Simulation summary

rev-vdW-DF2 run on Al5As4P (11-20) surface in R3m, 6.0 Å film finished: calculated bandgap energy = 0.37 eV